Calculated properties

At the r2SCAN on HSE06 geometries level, Pt on Si's site next to Te on Si's site in diamond cubic Si (space group Fd-3m) (charge +1, spin 1/2, about Cs symmetry, nucleus: Si with 4 Si at 2.35 to 2.37 Å, 3.88 Å from the atom with the most spin, mean of 2 alike) shows a net spin on the atom (in its Voronoi cell) of 0.042 electrons.
According to DFT-r2SCAN, an isolated [110] nanowire with a diameter of 0.78 nm, made of cubic tantalum nitride (space group Fm-3m) (14 atoms per repeat, as Ta7N7, 300 K, current along the wire, by projection on atomic spheres) (remark: magnetic here, unlike the bulk, perhaps spuriously) has a share of the ballistic conductance (on the undercoordinated atoms) of 90.0 %.
At the harmonic transition-state theory on RPBE//rev-vdW-DF2 level, the fragmentation of surface-bound SiH3CH3 into CH3 and SiH3 adsorbates on Si-terminated Mo3Si(110) after preadsorption of 7.4 × 10¹⁴ Br atoms/cm² (1.35 nm² cell) (remark: the layer rearranges into a higher form than its reference, and a lower one may exist; an adsorbed state may be short-lived) shows a log10 of the backward rate constant in s⁻¹ (300 °C, per site at unit coverages) of 13.1.
At the r2SCAN ΔSCF level, an In atom (with a share of the trapped electrons; neighbours O at 2.10, 2.17 and 2.21 Å; nearest metal In at 2.82 Å; 3.06 Å from the defect) at interstitial H (charge -1; as a hydroxyl; nearest metals In at 2.6 Å, In at 2.8 Å, In at 2.8 Å, In at 2.8 Å and In at 2.8 Å) in non-crystalline In-Zn oxide of metal composition In:Zn = 5:1 (remark: not checked against measurements; a learned potential made the glass; it may ionize in a larger cell; metals trap two of the electrons, and in HSE06 such forms are almost never as stable as charge +1; includes a lasting rearrangement of the glass; without the cell's charged background, about 0.2 eV higher per unit of positive charge) shows a core-level In 3d binding-energy shift (relative to its element's mean in the defect-free film) of -0.29 eV.
According to DFT-r2SCAN, K on Ir's site in IrSi (space group Pnma) has a Bader charge of K of 0.57 e, a magnetic moment of K of 0 μB, a relaxation volume of 15.9 Å³, a shortest K-Si distance of 2.69 Å and a shortest K-Ir distance of 2.89 Å.
At the RPBE at r2SCAN's lattice level, an O–O defect pair (O_N–O_N) in wurtzite aluminum nitride (space group P63mc) (charge -2, C1 symmetry, local vibrational mode: the only one, mainly a stretch of Al-O) (remark: may lie within the host's longitudinal optical band) shows a harmonic wavenumber of 926 cm-1.
At the optB86b-vdW level, a bilayer of MoSSe (Se-Mo-S from the bottom) on MoSSe (S-Mo-Se from the bottom) in AbA BcB stacking (under a vertical pressure of 2 GPa, sites lettered from the bottom, anions in capitals) (remark: not checked against measurements; sensitive to the choice of valence shells) shows an interlayer spacing between the facing atomic planes of 3.009 Å.
At the binary-encounter-Bethe (BEB) theory on G0W0 levels//ωB97X-D3(BJ) level, gaseous CFCl2 (name: dichlorofluoromethyl radical) (remark: not checked against measurements) shows a total electron-impact ionization cross section at 70 eV of 9.12 Å², a total electron-impact ionization cross section at 100 eV of 9.05 Å², a total electron-impact ionization cross section at 200 eV of 7.38 Å², a total electron-impact ionization cross section at 500 eV of 4.42 Å² and a total electron-impact ionization cross section at 1000 eV of 2.70 Å².
According to r2SCAN ΔSCF on r2SCAN+rVV10 geometries, an O atom (in C3H9O4Si; bonded to O and C) of the adsorbed product of the step O-SiHMe(OEt)* + O3 → O-SiH(OEt)(OOOMe)* (earlier: SiHMe(OEt)2 binds at O-H and loses OEt as EtOH) on α-cristobalite SiO2 (101) with silanol number αOH = 4.9 nm⁻² (single silanols) (coverage 0.61 per nm²) (remark: not checked against measurements; the product may have lower forms) has an initial-state part of the O 1s shift (relative to O bonded to O in gaseous O3) of -0.75 eV.
At the DFT-r2SCAN level, an ordered alloy with Te substituting for 1 of 16 W atoms in tungsten (space group Im-3m) (neutral W15Te cell of symmetry Pm-3m, in tension along [100], other stresses relaxed) shows a distance between the W-W neighbours that the load stretches most (at 12.5% tensile strain) of 3.686 Å, a distance between the W-W neighbours that the load stretches most (at 15% tensile strain) of 3.783 Å, a distance between the W-W neighbours that the load stretches most (at 16.2% tensile strain) of 3.830 Å and a distance between the W-W neighbours that the load stretches most (at 17.5% tensile strain) of 3.870 Å.
At the rev-vdW-DF2 level, the band of the Al-O stretch of OH bonded to two Al (mixed with the symmetric Mo-F stretch of F bonded to Mo; 3 modes per cell) at the reacting site after the step O-H* + MoF6 → O-MoF5* + HF on α-Al2O3(0001) (hydroxylated, bridging OH: 15.3 nm⁻²) (1.4 nm² cell) (remark: the product may have lower forms) shows a mean length of the stretching bonds of 1.811 Å.
At the r2SCAN+rVV10 level, the band of the antisymmetric deformation of CH3 bonded to Si (mixed with the umbrella of CH3 bonded to N; 5 modes per cell) at the reacting site after the step SiMe3(NMe2) → SiMe3* + NMe2* on bare β-Si3N4(0001) (1.5 nm² cell) (remark: the product may have lower forms) shows a share of the named motion in the band of 73 %.
At the HISS level, F at an interstitial site in amorphous Ga-Zn oxide (Ga:Zn = 5:1 at. ratio) (mean over sites) (remark: a learned potential made the glass; not checked against measurements; a lower hop is often missed; one hop doesn't show how mobile it is) shows a lowest single-hop barrier (charge -1, F moves to another place) of 0.87 eV.
According to transition-state theory with Eckart tunneling on ωB97M-V//ωB97X-D3(BJ), the gas-phase ligand exchange GeH2(CH3)2 + Al(CH3)3 → GeH(CH3)3 + AlH(CH3)2 (remark: not checked against measurements) has a log10 of the reaction probability per collision (100 °C, high-pressure limit) of -19.6, a log10 of the reaction probability per collision (200 °C, high-pressure limit) of -16.7, a log10 of the reaction probability per collision (300 °C, high-pressure limit) of -14.7 and a log10 of the reaction probability per collision (400 °C, high-pressure limit) of -13.4.
According to transition-state theory on rev-vdW-DF2//r2SCAN+rVV10, the reaction Br* + H* → HBr(g) (recombinative desorption) at the two atoms of one dimer (Ge-Br and Sn-H) on Ge(001)-(2×1) with no spectator adsorbates around the reaction site (2.56 nm² cell) (remark: r2SCAN+rVV10 missed its lab check on barriers; the products lie above the transition state) has a log10 of the rate constant of crossing the barrier in s⁻¹ (300 °C) of 2.9, a log10 of the rate constant of crossing the barrier in s⁻¹ (400 °C) of 4.4 and a log10 of the rate constant of crossing the barrier in s⁻¹ (500 °C) of 5.5.
At the HISS level, an interstitial Fe atom near the interface of a Si4O5N2 layer on Si(001) (0.2 Å into the Si from interface 2, bonded to 1 N + 4 Si at charge +2, bonded to 1 N + 5 Si at charge -1) (remark: one site in one model; shallow levels aren't counted) shows a stable charge across the gap of Si of 1 e.
At the LAK on r2SCAN geometries level, a Ga atom (bonded to 4 O; 3.24 Å from the defect) at interstitial H (charge -1; as H on metal; nearest metals Ga at 1.6 Å, Ga at 2.9 Å, In at 2.9 Å, In at 3.0 Å and Ga at 3.2 Å) in non-crystalline In-Ga oxide of metal composition In:Ga = 3:1 (remark: such values missed their lab check; a learned potential made the glass; usually not the lowest form at this charge) shows a quadrupole coupling C_Q of ⁷¹Ga of 11.8 MHz.
At the ωB97M-V/SMD//B3LYP-D4 level, transition state 4 for HF2⁻-mediated Zr-O bond scission in Zr(OH)3-OZr(OH)3, a cluster model of ZrO2, in aqueous solution (1 further explicit water, etchant at 1 mol/L, a path on which the metal first binds the new group; at this point: Zr-O breaks) shows a Zr-O Wiberg bond order (bond to the leaving group) of 0.06, an intrinsic atomic orbital charge on the central Zr of 1.82 e and an intrinsic atomic orbital charge on the leaving O of -0.86 e.
According to LAK with a full core hole on r2SCAN geometries, an O atom (neighbours Ga at 1.86 Å (which has 4 O), Zn at 1.92 Å (4 O), In at 2.09 Å (6 O)) in amorphous mixed oxide of indium, gallium and zinc in the atomic proportions 1:1:4 (defect-free, quenched sample 5, 1 eV broadening, energy scale calibrated to ZnO's measured peak) (remark: such values missed their lab check; a learned potential made the glass) has an onset of the O K-edge absorption (where the cross-section reaches 0.25 Mb) of 532.16 eV, a centroid of the O K-edge absorption (over 528 to 548 eV) of 538.37 eV, a peak energy of the O K-edge absorption (1st of 2 peaks) of 534.3 eV and a peak energy of the O K-edge absorption (2nd of 2 peaks) of 537.1 eV.
According to DFT-r2SCAN, an O atom (bonded to 2 Ga and 1 Zn; 2.72 Å from the defect) at interstitial H (charge -1; as H on metal; nearest metals Ga at 1.5 Å, Ga at 2.5 Å, Ga at 2.8 Å, Ga at 3.0 Å and Ga at 3.1 Å) in non-crystalline Ga-Zn oxide of metal composition Ga:Zn = 2:1 (remark: not checked against measurements; a learned potential made the glass; usually not the lowest form at this charge; without the cell's charged background, about 0.2 eV higher per unit of positive charge; with the core hole its sign may differ) has an initial-state O 1s binding-energy shift (relative to its element's mean in the defect-free film) of 0.10 eV and an initial-state O 1s binding-energy shift (relative to the same atom without the defect) of 0.08 eV.
At the r2SCAN+rVV10 level, initially bare Ag(111), after adsorbing 10.4 O per nm² (0.86 nm² cell) (remark: a rebuilt layer, which a real surface needn't reach; from a provisional projection) shows a mean O-Ag ICOHP (added O bonded to 4 Ag, with at least one of those over 0.6 Å above it) of -1.65 eV and a mean O-Ag bond order ICOBI (added O bonded to 4 Ag, with at least one of those over 0.6 Å above it) of 0.25.
According to DFT-HSE06, the Sc vacancy (V_Sc) in C-type scandium oxide (on the Sc site with 6 O neighbours at a mean 2.12 Å, net spin 1 μB at charge 0 and 0 μB at charge -1) (remark: one charge is never the lowest (negative U); such values missed their lab check) has an emission width at 0 K (electron capture at charge 0) of 0.69 eV.
At the DFT (LDA) level, a bilayer of BiTeBr (Br-Bi-Te from the bottom) on BiTeBr (Te-Bi-Br from the bottom) in AbC AbC stacking (sites lettered from the bottom, anions in capitals) (remark: not checked against measurements) shows a valence band maximum relative to the vacuum above of -5.830 eV and a conduction band minimum relative to the vacuum above of -4.369 eV.
At the ωB97M-V/SMD//B3LYP-D4 level, CdS cluster Cd(OH)(H2O)2-SH, first transition state of aqueous Cd-S bond oxidation by H2O2 (3 further explicit waters, etchant at 1 mol/L, multistep oxidation; at this point: Cd-O forms and Cd-O breaks) shows a Cd-S Wiberg bond order (bond to the leaving group) of 0.36, an intrinsic atomic orbital charge on the central Cd of 1.49 e, an intrinsic atomic orbital charge on the leaving S of -0.78 e and a Cd-O Wiberg bond order (forming bond) of 0.04.
At the HSE06-D3(BJ)//r2SCAN+rVV10 level, the etch step (*Ge)2(*GeH)Si(OH) + HF(g) → (*Ge)2SiF(OH) + *GeH2 (HF breaking the Si-Ge dimer bond) on Si0.5Ge0.5(100), with OH on each dimer's Si and H on its Ge, on alternate sides of the row (at the Si that starts bonded to O at 1.66, Ge at 2.39, Ge at 2.39 and Ge at 2.46 Å, whose 2.46 Å bond breaks, 1.22 nm² cell) (remark: not checked against measurements; one random arrangement of the alloy) shows an adsorption energy before reaction (negative if bound) of -0.60 eV and a reaction energy (from the separated reactants to the product) of -1.28 eV.
According to PBEsol ΔSCF on r2SCAN+rVV10 geometries, an O atom (in C8H19HfO3; bonded to C and Hf, and to Hf of the surface) of the adsorbed product of the step O-Hf(OtBu)3* + H2O → O-Hf(OH)(OtBu)2* + tBuOH (earlier: Hf(OtBu)4 binds at O-H and loses OtBu as tBuOH) on hydroxylated monoclinic HfO2 (-111) facet with 2.3 terminal OH and 2.3 μ-OH groups per nm² (coverage 0.76 per nm²) (remark: not checked against measurements; the product may have lower forms) has a core-level O 1s binding-energy shift (relative to O bonded to C and Hf in gaseous Hf(OtBu)4) of 0.45 eV.
According to DFT-r2SCAN, a Zn atom (bonded to 4 O; 3.14 Å from the defect) at an O vacancy (charge +2; the missing O was bonded to 2 In and 2 Zn; nearest metals Zn at 1.9 Å, In at 1.9 Å, Zn at 2.0 Å, In at 2.5 Å and Zn at 3.0 Å) in non-crystalline In-Zn oxide of metal composition In:Zn = 1:2 (remark: not checked against measurements; a learned potential made the glass; without the cell's charged background, about 0.2 eV higher per unit of positive charge; with the core hole its sign may differ) has an initial-state Zn 1s binding-energy shift (relative to its element's mean in the defect-free film) of -0.24 eV and an initial-state Zn 1s binding-energy shift (relative to the same atom without the defect) of 0.20 eV.
At the DD-r2SCAN level, Au on Hf's site in HfZrO4 (space group Pc) (net spin 1 μB at charge 0 and 0 μB at charge -1) shows a mass-weighted displacement ΔQ between the charge states (0/-1) of 3.22 amu^½ Å and a largest displacement of an atom between the charge states (0/-1) of 0.41 Å.
At the DFT-HSE06 level, Cu on Zn's site next to N on O's site in wurtzite ZnO (space group P63mc) (charge +3, spin 1/2, about Cs symmetry, nucleus: O with 4 Zn at 1.90 to 2.02 Å, 3.02 Å from the atom with the most spin, mean of 2 alike) (remark: may be spin-contaminated) shows an isotropic ¹⁷O hyperfine coupling a of -0.93 MHz, an axial ¹⁷O hyperfine coupling b (A∥ = a + 2b) of -1.45 MHz, a quadrupole coupling eQVzz/h of ¹⁷O of -1.67 MHz, a field-gradient asymmetry η of 0.44, a net spin on the atom (in its Voronoi cell) of 0.007 electrons and a net p spin on the atom (in its PAW sphere) of 0.005 electrons.
According to DD-RSH-CAM, interstitial Co (Co_i) in cubic ordered AlSb0.75As0.25 (space group P-43m) (an ordered alloy) has a distance from the Co atom to its nearest neighbour, Al (charge +2) of 2.81 Å, a distance from the Co atom to its nearest neighbour, Al (charge +1) of 2.74 Å and a distance from the Co atom to its nearest neighbour, Al (charge 0) of 2.74 Å.
According to transition-state theory on rev-vdW-DF2 with r2SCAN+rVV10's prefactor, P/NiSi(010) (single adatom, clean surface, Pnma setting with b shortest) (remark: the same calculation in r2SCAN+rVV10 missed its lab check on barriers; probably depends on the cell's size; the thin slab distorts; the surface is metastable, as it has a lower form) has a rate per path of hopping in the second easiest direction (25 °C) of 2.5e-07 s⁻¹, a rate per path of hopping in the second easiest direction (100 °C) of 0.0020 s⁻¹, a rate per path of hopping in the second easiest direction (250 °C) of 60 s⁻¹ and a rate per path of hopping in the second easiest direction (400 °C) of 18000 s⁻¹.
According to r2SCAN-D4//ωB97X-D3(BJ), the product complex of the gas-phase abstraction Ti(N(CH3)2)2Cl2 + NH2 → Ti(CH3NCH2)(N(CH3)2)Cl2 + NH3 (doublet) (remark: not checked against measurements) has an enthalpy at 298 K relative to the separated reactants of -112.3 kJ/mol.